A-La₂O₃, point defect Co_La, charge +3, spin 5/2, about Cs symmetry, nucleus: O with 1 Co at 1.79 Å and 3 La at 2.65 to 3.21 Å, 1.79 Å from the atom with the most spin
functional: PBEsol on HSE06 geometries
remark: a lower, rearranged state exists; not a gapped ground state in this method
isotropic ¹⁷O hyperfine constant A_iso: -9.05 MHz
¹⁷O dipolar hyperfine coupling T (A∥ = a_iso + 2T): 3.13 MHz
oxygen-17 quadrupole coupling constant (QCC): 0.92 MHz
net unpaired spin inside the atomic Voronoi polyhedron: 0.404 electrons

clean anatase TiO₂(001), etch step *TiCl2 + HCl(g) → *TiCl2-Cl + H (on 1 O) (HCl splitting its H-Cl bond; once the site has reacted with 2 HCl), 1.28 nm² cell
functional: ωB97M-V//r²SCAN+rVV10
remark: not checked against measurements; the reference surface relaxed to a lower form; the surface is metastable, as it has a lower form
reactant adsorption energy before reaction (negative means binding): -0.28 eV
energy of reaction, separated reactants to product: -0.77 eV

m-HfO₂, Nb_Hf-Si_Hf complex, net spin 1 μB at charge -2 and 2 μB at charge -3
functional: HISS
remark: may be a broken-symmetry spin state; the pair isn't bound at some charges; such values missed their lab check
reorganization energy in charge state -2, from the optimized geometry of charge state -3: 1.30 eV
HR factor, q = -2, starting at the q = -3 geometry: 23
1D effective phonon energy ħΩ, charge -2, -2/-3 CCD: 52 meV
reorganization energy in charge state -3, from the optimized geometry of charge state -2: 1.14 eV
HR factor, q = -3, starting at the q = -2 geometry: 22
1D effective phonon energy ħΩ, charge -3, -2/-3 CCD: 47 meV

WN [Pm-3m], point defect Sc_W
functional: r2SCAN
q_Bader(Sc): 1.69 e
local magnetic moment on Sc: 0 μ_B
V_rel: 3.1 Å^3
minimum Sc-N distance: 2.13 angstrom

α-cristobalite SiO₂(101) with a single-silanol density of 4.9 nm⁻², band of the O-H stretch of hydrogen-bonded OH bonded to Si (the higher in wavenumber of 2 such; one mode per cell) at the reacting site after the step Ge-O-H* + Hf(NMe2)4 → Ge-O-Hf(NMe2)3* + HNMe2 (earlier: GeCl4 binds at O-H and loses Cl as HCl, then H2O replaces the grafted group's Cl with OH, releasing HCl (three times)), 1.6 nm² cell
functional: rev-vdW-DF2
remark: such values missed their lab check in r2SCAN+rVV10; the product may have lower forms
vibrational frequency in the harmonic approximation: 3332 cm⁻¹

a-Ga-Zn-O (cation ratio Ga:Zn = 1:2), O atom (bonded to 4 Zn; 4.00 Å from the defect) at interstitial H (charge -1; as a hydroxyl; nearest metals Zn at 2.2 Å, Zn at 2.4 Å, Zn at 2.4 Å, Zn at 2.4 Å and Zn at 2.7 Å)
functional: r2SCAN
remark: such values missed their lab check; a learned potential made the glass; metals trap two of the electrons, and in HSE06 such forms are almost never as stable as charge +1; includes a lasting rearrangement of the glass
¹⁷O C_Q: 3.66 MHz
asymmetry parameter η of the electric field gradient tensor: 0.27

the aqueous oxidation of the Si-Ge bond of SiH2(GeH3)-GeH3 (a cluster model of SiGe) by Br2, 3 further explicit waters, etchant at 1 mol/L, one-step oxidation
functional: LC-ωPBE-D3(BJ)/SMD//B3LYP-D4
remark: this method missed its lab check; the change with temperature is unreliable; ωB97M-V's barriers for Ge and SiGe are far above those from measured etch rates
lg(k/s⁻¹) per bond from Eyring theory at 80 °C and c(etchant) = 1 mol/L: -5.8

ordered Hf₀.₅Zr₀.₅O₂ [Pc], La_Zr-La_Zr complex, polar orthorhombic phase, Hf and Zr in alternate (001) planes, charge -1, spin 1/2, about C1 symmetry, nucleus: O with 2 Hf at 2.08 to 2.13 Å and 2 La at 2.30 to 2.39 Å, 4.59 Å from the atom with the most spin
functional: HSE06
remark: this charge is never the stable one
p-projected spin magnetization within the atom's PAW sphere: 0.016 electrons

MoS2, recoiling Mo atom, 2H polytype, bonded to 6 S, 150-atom cell at 0 K, at r2SCAN+rVV10's lattice, kicked along [-1 0.5 0.5 0.29], 24° from pointing at a bonded neighbour, on a line that passes 1.0 Å from the S atom 2.2 Å ahead, one trajectory after a recoil of 20.6 eV
functional: HSE06 on r²SCAN geometries
remark: not checked against measurements
maximum potential energy along the trajectory relative to the perfect crystal: 17.13 eV

a-In-Zn-O (cation ratio In:Zn = 1:1), In atom (bonded to 5 O at 2.10 to 2.22 Å) (the lower in coupling of 2 such), defect-free, quenched sample 7
functional: HSE06 on r²SCAN geometries
remark: such values missed their lab check, which had only other elements; a learned potential made the glass; the sign means little, as η is near 1
¹¹⁵In quadrupolar coupling constant C_Q: 191 MHz

HfC [Fm-3m], vacancy-mediated aluminum diffusion, on C's site, paired with a vacancy of C, rich limits set by the pure elements or spontaneous vacancies, ignoring other compounds
functional: PBEsol on r²SCAN geometries
remark: the same calculation in r2SCAN missed its lab check; diffusion in real samples may be far faster
Q with thermal equilibrium vacancies (Hf-rich limit): 2.81 eV
Q with thermal equilibrium vacancies (C-rich limit): 4.02 eV

the reactant complex of the gas-phase protolysis PtF6 + (CH3)2NNH2 → Pt(CH3N(CH3)NH)F5 + HF, triplet
functional: PW6B95-D3(BJ)//ωB97X-D3(BJ)
remark: not checked against measurements; strong spin-orbit coupling is left out
298 K enthalpy referenced to the isolated reactants: -355.9 kJ mol⁻¹

second transition state in the aqueous cleavage of the Si-C bond of SiF3-CH2SiH3 (a cluster model of SiC or SiCO) by NH2O⁻, 3 further explicit waters, etchant at 1 mol/L, associative path; at this point: Si-O forms
functional: B3LYP-D4/C-PCM
Si–C distance to the leaving group: 1.877 angstrom
abs(ν_imag): 123 cm⁻¹
interatomic distance r(Si-O) for the developing bond: 2.507 angstrom
angle between the incoming and leaving groups at the reaction center: 180 degrees

cubic SrTiO3 [Pm-3m], Ag on Sr's site, with the pure elements as reservoirs
functional: rev-vdW-DF2 with HSE06 band edges
remark: not checked against measurements
ΔHf (EF = E_VBM + Eg/2): 6.92 eV
q minimizing the formation energy E_f(q) at EF = Eg/2 above the VBM: -1 e

N_O near the a-Al₂O₃/a-InGaZn₄O₇ interface, 2.3 Å into the amorphous Al2O3 from interface 1, at a site bonded to 4 Al
functional: HSE06
remark: one site in one model; a metastable level; includes a wider rearrangement of the stack; not converged with the cell's size; this method missed its lab check; includes rebonding
ΔQ between the relaxed geometries of charge states +4 and +3: 7.4 amu^½ Å

AlH(CH₃)₂* → Al(CH₃)₂* + H*, Al/Ni-terminated NiAl(110), 1.2 iPr-amd nm⁻² precoverage, 1.64 nm² cell, iPr-amd: N,N'-diisopropylacetamidinate
functional: rev-vdW-DF2
remark: this method missed its lab check on clean surfaces' barriers
barrier height from the adsorbed reactant to the transition state: 0.07 eV
reverse activation barrier from the separately adsorbed products: 0.24 eV
transition-state energy referenced to the vapour-phase reactant: -1.66 eV

reaction Ir(hfac)(CO)2* → Ir(hfac)(CO)* + CO* on Ir(111) precovered with 1.2 hfac per nm², 1.61 nm² cell, hfac: hexafluoroacetylacetonate
functional: harmonic transition-state theory on optB88-vdW//rev-vdW-DF2
remark: the same calculation in rev-vdW-DF2 missed its lab check on clean surfaces' barriers; may be too fast, as any rise to the separated fragments isn't counted
lg(k_fwd/s⁻¹) at 200 °C: 8.3
lg(k_fwd/s⁻¹) at 300 °C: 9.0
lg(k_fwd/s⁻¹) at 400 °C: 9.5
log10 of the probability of reaction per impinging gas molecule at 300 °C, provided the layer does not block it: 0.0

amorphous In-Ga-Zn oxide (In:Ga:Zn = 4:1:1), nearest metal to an H on metal at an O vacancy holding one H (charge -1; with two electrons trapped on metals)
functional: HSE06 on r²SCAN geometries
remark: such values missed their lab check, which had only other elements; a learned potential made the glass; most sites may ionize in a larger cell; some sites aren't minima in HSE06; some sites include a lasting rearrangement of the glass; most sites are probably less stable than at charge +1
site-averaged magnitude of C_Q for ¹¹⁵In (13 sites with In in that position): 284 MHz
smallest absolute ¹¹⁵In quadrupole coupling constant C_Q among 13 sites where the atom is In: 97 MHz
magnitude of the ¹¹⁵In NQCC C_Q, highest of 13 In-occupied sites: 475 MHz
¹¹⁵In C_Q magnitude std. dev. (1σ, 13 In sites): 121 MHz
mean magnitude of the nuclear quadrupole coupling constant C_Q of ¹¹⁵In over the 4 sites bonded to 4 O and 1 H: 312 MHz
mean magnitude of the nuclear quadrupole coupling constant C_Q of ¹¹⁵In over the 8 sites bonded to 5 O and 1 H: 254 MHz

perovskite-type BaTiO₃/BaSnO₃ superlattice with (111) interfaces, 1 and 1 cation planes in turn, stress-free
functional: r²SCAN+rVV10
remark: not checked against measurements
energy measured from the phase-separated perovskites 0.5 BaTiO₃ + 0.5 BaSnO₃: -24.0 meV per formula unit

SiH₃(NiPr₂) on the fluorinated (111) surface of bixbyite Y₂O₃ carrying 3.1 bridging F atoms per nm², coverage 0.52 per nm², intact
functional: RPBE-D3//r²SCAN+rVV10
remark: not checked against measurements
adsorption energy (negative if bound): -0.85 eV

O vacancy near the SiO₂/4H-SiC interface on the polar basal-plane faces, 1.2 Å into the amorphous SiO2 from interface 2, the C face, (000-1), of 4H-SiC against SiO2, total charge 0, reaction: Si-Si + H2O → Si-OH + H-Si
functional: HSE06
remark: one path at one site in one model; not checked against measurements
reaction energy ΔEr (EFS − EIS): -2.20 eV

reaction Ru(EtCp)2* + H* → Ru(EtCp)* + EtCpH* on Al/Ru-terminated RuAl(110), EtCpH: 1-ethylcyclopentadiene
functional: harmonic transition-state theory on optB88-vdW//rev-vdW-DF2
remark: the same calculation in rev-vdW-DF2 missed its lab check on barriers; the path may rise further; only an estimate, as no saddle converged
log10 of the site-normalized forward rate constant in s⁻¹ at unit coverages, 200 °C: -7.0
log10 of the site-normalized forward rate constant in s⁻¹ at unit coverages, 300 °C: -3.4
log10 of the site-normalized forward rate constant in s⁻¹ at unit coverages, 400 °C: -0.9
log10 of the reverse rate constant in s⁻¹ at 300 °C, per site at unit coverages: -14.6

amorphous In-Ga-Zn-O (In:Ga:Zn = 1:3:6), Zn atom (neighbours O at 2.00, 2.01 and 2.04 Å; H at 1.69 Å; nearest metal Zn at 2.85 Å; 1.69 Å from the defect) at an O vacancy holding one H (charge 0; as H on metal; the missing O was bonded to 1 Ga and 3 Zn; nearest metals Zn at 1.6 Å, Ga at 1.8 Å, Zn at 2.2 Å, Zn at 2.7 Å and Zn at 3.5 Å)
functional: HSE06 on r²SCAN geometries
remark: not checked against measurements; a learned potential made the glass; the isotropic part lacks core polarization; this form is never the stable one in HSE06
isotropic part of the ⁶⁷Zn hyperfine interaction: 15.4 MHz
principal value of A(⁶⁷Zn) with the smallest magnitude: 13.1 MHz
⁶⁷Zn hyperfine coupling Ayy (intermediate-magnitude principal value): 14.2 MHz
largest-magnitude ⁶⁷Zn A-tensor principal component: 18.9 MHz

layered hexagonal (held flat) GaN with Sr on 16.7% of the cation sites and Sn on 16.7% of the cation sites, stress-free, one quasi-random Ga32Sr8Sn8N48 cell
functional: r²SCAN+rVV10
remark: not checked against measurements
total energy relative to the wurtzite structure: 363.7 meV per formula unit

monoclinic ZrO₂ [P2₁/c], Ti_Zr-V_O complex, charge -1, spin 1/2, on the O site with 3 Zr at a mean 2.09 Å, about C1 symmetry, nucleus: Zr with 6 O at 2.04 to 2.29 Å, 3.36 Å from the atom with the most spin
functional: DD-PBE0 on HSE06 geometries
remark: hardly checked against measurements for such a metal; the isotropic part is numerically unsure by about 3 MHz; the isotropic part lacks core polarization
isotropic component of the ⁹¹Zr hyperfine tensor: 15.1 MHz

hydroxylated α-Al₂O₃(0001) (15.3 bridging OH/nm²), band of the antisymmetric C-H stretch of CH3 bonded to O (4 modes per cell) at the reacting site after the step O-H* + SiPh(OMe)3 → O-SiPh(OMe)2* + MeOH, 1.4 nm² cell
functional: rev-vdW-DF2
remark: not checked against measurements; the product may have lower forms
IR intensity per cell with the field normal to the surface: 14 km/mol

freestanding (10-10)-oriented film of wurtzite AlN (P63mc, 6 cation layers thick), 3×2 cell, bare, doped with 1 Y for Al per 92 Å² cell, dopants in the second cation layer
functional: r²SCAN on r²SCAN+rVV10 geometries
remark: the same calculation in r2SCAN+rVV10 missed its lab check
energy of segregation from the film centre (negative if exothermic): -0.385 eV per Y

interstitial-type H defect near the boundary of non-crystalline Al₂O₃ on non-crystalline SiO₂, 2.6 Å into the amorphous Al2O3 from interface 1, bonded to 1 O at charge +1, bonded to 2 Al at charge -1
functional: HSE06
remark: one site in one model; its depth differs with its charge; this method missed its lab check; includes rebonding
ΔQ between the relaxed geometries of charge states +1 and -1: 13.2 amu^½ Å

bare Pt(111) surface, ordered monolayer of the carboxylic acid C13H26O2 (R-COOH → RCOO* + ½ H2, R = dodecyl), 4.28 molecules per nm², 2 per cell
functional: optB88-vdW on rev-vdW-DF2 geometries
remark: not checked against measurements
energy of reaction per attached molecule starting from the unfunctionalised substrate and the gas (negative if downhill): -1.69 eV

(OH + H)/Si(100)-(2×1) at one pair per dimer with all OH along the same edge of the row, reaction O-H* + O-Sn(NMe2)3* → (O)2Sn(NMe2)2* + HNMe2 (later ligand exchange; following O-H* + Sn(NMe2)4 → O-Sn(NMe2)3* + HNMe2; the grafted Sn is bonded to one O of the surface), 1.18 nm² cell
functional: r²SCAN+rVV10
remark: not checked against measurements; may be largely strain
reaction energy ΔE with the products at infinite separation: 0.37 eV
ΔEr to the adsorbed state, before desorption: -0.27 eV
energy of desorption of the volatile reaction product: 0.64 eV

tetragonal HfO₂ (P42/nmc) with La at 12.5% of cation sites, vacancies on 3.12% of O sites for charge compensation, and the dopants filling adjacent a-normal cation planes of the polar phase in turn, stress-free, Hf28La4O62 cell
functional: LDA
remark: the same calculation in r2SCAN+rVV10 missed its lab check; the tetragonal cell is distorted, and is tetragonal only on average
E − E_Pca2_1: -41.3 meV per formula unit

P on Si's site near the interface of SiO2 on Si(001) (model 3), 1.5 Å into the amorphous SiO2 from interface 2, at a site bonded to 4 O
functional: HSE06
remark: one site in one model; one charge is only metastable; includes a wider rearrangement of the stack; not converged with the cell's size; this method missed its lab check
thermodynamic charge-state transition energy (0/-1) measured from the valence band top of amorphous SiO₂: 5.48 eV
Ec − E(0/-1), amorphous SiO₂: 1.99 eV